HISS gives In2TeS (Ima2) (remark: doubtful: the cell and its end members may not have kept one structure) a ΔH_mix relative to InTe (I4/mcm) and InS (I4/mcm) of 25.92 meV atom⁻¹.